[r²SCAN+rVV10] fluorinated (001) surface of monoclinic HfO2 with a bridging F coverage of 7.6 nm⁻², C atom (bonded to 3 F and C; C-F 1.31 to 1.42 Å, C-C 1.55 Å) of intact adsorbed hexafluoroacetylacetone (enol), coverage 0.95 per nm² (remark: one of several forms of this termination; the surface is metastable, as it has a lower form; at best metastable, as a reacted form is lower): height above the adsorbate-free surface's top heavy atom = 1.9 Å
[r²SCAN+rVV10] hydrogenated a-Si containing 10 atomic percent hydrogen (represented by H12Si108), one Kr atom, at one cell's bottleneck, in a ring of 11 Si atoms, centred 1.74 Å from the nearest atom of the undisturbed glass, closest contact Kr to H 2.46 Å (remark: not checked against measurements; a learned potential made the glass; bonds of the glass change): barrier to permeation (highest point of the easiest path through the glass, relative to the free gas) = 4.90 eV, barrier to diffusion (highest point of the easiest path through the glass, relative to the lowest site) = 5.14 eV, zero-point correction to the barrier to permeation = 0.02 eV
[rev-vdW-DF2//r²SCAN+rVV10] amorphous Si2N2O surface bearing 1.7 NH2 groups, 3.4 OH groups and 3.4 NH groups per square nanometer, etch step (*O)SiF3 + HCl(g) → *OH + SiClF3(g) (HCl breaking the last Si-O back bond; once the site has reacted with 2 HF; the site also has a dative bond to *NH2), at the Si that starts bonded to F at 1.64, F at 1.64, F at 1.67, N at 1.75 and O at 1.77 Å, whose 1.77 Å bond breaks, 1.18 nm² cell (remark: not checked against measurements; its edge-sharing tetrahedra may be unusually reactive; one patch of a glass that a learned potential made; one site of one small amorphous model; the reference surface relaxed to a lower form; the surface is metastable, as it has a lower form): reaction energy (from the separated reactants to the separated products) = 0.17 eV
[DFT-r2SCAN] an extra Au atom in amorphous Ni60Nb40, relaxed from the largest voids, mean over sites (remark: a learned potential made the glass): Bader charge of Au (at rest) = -1.07 e, Bader volume of Au (at rest) = 18.9 Å³, magnetic moment of Au (at rest) = 0 μB, distance from Au to its nearest atom (at rest) = 2.48 Å
[r²SCAN+rVV10] BF3 on unpassivated, bare Al(111), coverage 0.91 per nm², intact: deformation energy of the surface = 0.00 eV, deformation energy of the adsorbate = 0.00 eV, interaction energy of the deformed adsorbate and surface = -0.21 eV, nonlocal dispersion term of the adsorption energy = -0.11 eV, zero-point energy change on adsorption = 0.00 eV, highest harmonic wavenumber of the adsorbate = 1439 cm-1
[HSE06 on r²SCAN+rVV10 geometries] zinc blende AlN with Ga on 12.5% of the cation sites and Gd on 12.5% of the cation sites, stress-free, one quasi-random Al36Ga6Gd6N48 cell (remark: this method missed its lab check; 4f levels left out): calculated band gap (counting any defect levels) = 4.09 eV
[ωB97M-V/SMD//B3LYP-D4] the aqueous cleavage of the Ge-Si bond of GeH2(OH)-SiH3 (a cluster model of SiGe) by acid hydrolysis with H3O⁺, 3 further explicit waters, etchant at 1 mol/L, direct path with no adduct (remark: this method missed its lab check; the change with temperature is unreliable; probably too high, as the hydronium must stay beside the bond; ωB97M-V's barriers for Ge and SiGe are far above those from measured etch rates): Gibbs energy barrier at 80 °C (largest rise from the reactants or any minimum reached first) = 211.7 kJ/mol, log10 of the Eyring rate per bond in s⁻¹ (80 °C, 1 mol/L of etchant) = -18.4, Gibbs energy barrier at 160 °C (largest rise from the reactants or any minimum reached first) = 227.5 kJ/mol, log10 of the Eyring rate per bond in s⁻¹ (160 °C, 1 mol/L of etchant) = -14.5
[r²SCAN+rVV10] parallel bilayer of CdCl2 on GaSe with its upper layer shifted 5/6 of the cell's long diagonal from AbbA AbC stacking, sites lettered from the bottom, anions in capitals, strained to a common lattice, AbbA BcA is at 1/3 (remark: not checked against measurements): energy relative to AbbA BcA stacking = 37.80 meV per unit cell, interlayer spacing between the facing atomic planes = 3.543 Å, electrostatic potential step (vacuum above minus below) = 26.7 mV
[PBE0-D3(BJ)/SMD//B3LYP-D4] the aqueous cleavage of the Si-O bond of Si(OSiH3)2(OH)-OH (a cluster model of SiO2) by HF2⁻ with NH4⁺, 3 further explicit waters, etchant at 1 mol/L, its parts already together, associative path (remark: this method missed its lab check): Gibbs energy of the reactant complex relative to the separated reactants (25 °C) = 6.2 kJ/mol, Gibbs energy of the first transition state relative to the separated reactants (Si-F forms, 25 °C) = 52.9 kJ/mol, Gibbs energy of the first intermediate relative to the separated reactants (adduct, 25 °C) = 38.0 kJ/mol, Gibbs energy of the second transition state relative to the separated reactants (H transfer, 25 °C) = 57.4 kJ/mol, Gibbs energy of the second intermediate relative to the separated reactants (adduct, 25 °C) = 34.8 kJ/mol, Gibbs energy of the third intermediate relative to the separated reactants (adduct, 25 °C) = 36.3 kJ/mol
[DFT-r2SCAN] an O vacancy with added S near the interface of HfO2 on Si(001), 0.3 Å into the amorphous HfO2 from interface 1, the upper (001) face of Si against HfO2 (remark: one site in one model; a metastable level in HSE06; includes a wider rearrangement of the stack; the same calculation in HSE06 missed its lab check): transition level above valence band of Si (+2/+1) = 0.74 eV
[r²SCAN+rVV10 with HSE06 band edges] ordered In0.75Al0.25As (P-43m), Ir at the In position, an ordered alloy (remark: a charge may not be stable): highest stable charge = 2 e, lowest stable charge = -1 e
[PBEsol on HSE06 geometries] alpha-GaN, Ag at the Ga position, charge +1, spin 3/2, about C3v symmetry, nucleus: N with 3 Ga at 1.95 to 1.96 Å and 1 Ag at 2.14 Å, 2.14 Å from the atom with the most spin, mean of 4 alike: isotropic ¹⁴N hyperfine coupling a = 5.42 MHz, axial ¹⁴N hyperfine coupling b (A∥ = a + 2b) = 4.90 MHz, quadrupole coupling eQVzz/h of ¹⁴N = 1.52 MHz, net spin on the atom (in its Voronoi cell) = 0.400 electrons
[DD-r²SCAN] β-Ga2O3, Ca at the Ga position complexed with a Ga vacancy, in its lowest form at each charge (remark: the supercell may bias an open shell's anisotropy; not checked against measurements): lowest principal value of the elastic dipole (positive if it expands the crystal) (charge -1, Fermi level at the valence band top) = 1.2 eV, middle principal value of the elastic dipole (positive if it expands the crystal) (charge -1, Fermi level at the valence band top) = 16.1 eV, highest principal value of the elastic dipole (positive if it expands the crystal) (charge -1, Fermi level at the valence band top) = 20.1 eV
[BEEF-vdW on rev-vdW-DF2 geometries] pristine (0001) facet of Co, ordered monolayer of the carboxylic acid C13H10O2 (R-COOH → RCOO* + ½ H2, R = biphenyl-4-yl), 3.17 molecules per nm², 1 per cell (remark: not checked against measurements): reaction energy per molecule (from the uncoated surface and the gas, negative if favourable) = -1.15 eV, work function of the uncoated surface = 5.14 eV
[DFT-r2SCAN] a-InGaZnO (In:Ga:Zn = 1:3:6), Zn atom (with a share of the trapped electrons; neighbours O at 2.02, 2.02 and 2.08 Å; nearest metal Ga at 2.46 Å; 1.74 Å from the defect) at an O vacancy (charge 0; the missing O was bonded to 1 Ga and 3 Zn; nearest metals Ga at 1.4 Å, Zn at 1.7 Å, Zn at 1.8 Å, Zn at 2.5 Å and Zn at 3.5 Å) (remark: a learned potential made the glass): gain of s electrons in the atom's sphere (relative to the same atom without the defect) = 0.07
[r²SCAN + one-dimensional multiphonon theory with HSE06 coupling] wurtzite AlN, Ca at the Al position complexed with the H interstitial, net spin 1 μB at charge -1 and 0 μB at charge -2 (remark: one charge is never the lowest (negative U); the pair isn't bound at some charges; from an extrapolated curve; other routes probably dominate; depends on where the coupling is taken; such values missed their lab check badly, and real capture can be far faster): direct multiphonon capture cross-section at 300 K (hole capture at charge -2) = 9.1e-19 cm²
[DFT-HSE06] zinc-blende GaP (F-43m), Cd on Ga's site next to a vacancy of P, charge +1, spin 1/2, about Cs symmetry, nucleus: Ga with 4 P at 2.36 to 2.39 Å, 3.68 Å from the atom with the most spin, mean of 2 alike, the higher in isotropic coupling's size of 2 such (remark: this charge is never the stable one; the isotropic part lacks core polarization): principal ⁶⁹Ga hyperfine value (smallest in size) = 24.9 MHz, principal ⁶⁹Ga hyperfine value (middle in size) = 25.5 MHz, principal ⁶⁹Ga hyperfine value (largest in size) = 30.8 MHz
[ωB97X-D3(BJ)] gaseous GeCl3(hfac)⁺, doublet, cation of: trichloro(hexafluoroacetylacetonato)germane: zero-point energy = 1.922 eV
[DFT-r2SCAN] polar orthorhombic (Pca21) Hf0.5Zr0.5O2 with Tm on 6.25% of the cation sites and compensating vacancies on 1.56% of the O sites, stress-free, one quasi-random Hf15Zr15Tm2O63 cell, single domain, axis 1 the long one and 3 along the polarization as counted from fluorite (remark: not checked against measurements): elastic constant C11 = 358 GPa, elastic constant C22 = 387 GPa, elastic constant C33 = 385 GPa, elastic constant C23 = 128 GPa, elastic constant C13 = 109 GPa, elastic constant C12 = 141 GPa
[ωB97M-V/SMD//B3LYP-D4] the aqueous cleavage of the Ge-H bond of Ge(SiH3)3-H (a cluster model of SiGe) by HF with H3O⁺, 3 further explicit waters, etchant at 1 mol/L, its parts already together, direct path with no adduct (remark: this method missed its lab check; ωB97M-V's barriers for Ge and SiGe are far above those from measured etch rates): gas-phase electronic part of the Gibbs energy barrier at 25 °C = 62.7 kJ/mol, continuum solvation part of the Gibbs energy barrier at 25 °C = 25.1 kJ/mol, zero-point part of the Gibbs energy barrier at 25 °C = 1.4 kJ/mol, thermal enthalpy part of the Gibbs energy barrier at 25 °C = 2.6 kJ/mol, entropic (-TΔS) part of the Gibbs energy barrier at 25 °C = 49.5 kJ/mol
[optB88-vdW//rev-vdW-DF2] the reaction Ni(acac)2* → Ni(CH3C(O)CHC(CH2)O)(acac)* + H* on Ni/Si-terminated NiSi(111) precovered with 3.9 I per nm², 1.54 nm² cell, acac: acetylacetonate (remark: the same calculation in rev-vdW-DF2 missed its lab check on clean surfaces' barriers): activation barrier from the adsorbed reactant = 1.56 eV, energy of the transition state relative to the gas-phase reactant = -0.66 eV
[DFT-r2SCAN] Mo3Si (Pm-3n), Fe diffusing by the vacancy mechanism, on Mo's site, paired with a vacancy of Mo, rich limits set by the pure elements or spontaneous vacancies, ignoring other compounds (remark: this method missed its lab check; an upper bound; diffusion in real samples may be far faster): activation energy of diffusion with equilibrium vacancies (Mo-rich) = 4.50 eV, activation energy of diffusion with equilibrium vacancies (Si-rich) = 4.06 eV
[PBEsol on HSE06 geometries] monoclinic ZrO2 (P21/c), Sc on Zr's site next to Ta on Zr's site, charge +1, spin 1/2, about C1 symmetry, nucleus: Zr with 7 O at 2.06 to 2.23 Å, 2.2 Å from the atom with the most spin (remark: the isotropic part is numerically unsure by about 3 MHz; the isotropic part lacks core polarization): isotropic ⁹¹Zr hyperfine coupling a = 6.85 MHz
[DFT-PBEsol] zinc-blende AlAs (F-43m), Sn migration by the interstitial mechanism, path: the lowest for long-range travel, charge +2 (remark: a rival form or path lies close; not checked against measurements): migration volume (positive if pressure raises the barrier) = -1.1 Å³, slope of the migration barrier with tensile biaxial strain in the (001) plane (minimum over orientations) = -13 meV/%, slope of the migration barrier with tensile biaxial strain in the (001) plane (maximum over orientations) = 40 meV/%, slope of the migration barrier with tensile strain under uniaxial stress along [110] (minimum over orientations) = -58 meV/%, slope of the migration barrier with tensile strain under uniaxial stress along [110] (maximum over orientations) = 46 meV/%